{"compound": "cubic AsKLiRb", "space_group": "F-43m, No. 216", "method": "DFT-HSE06", "computed smallest direct gap [eV]": 0.671}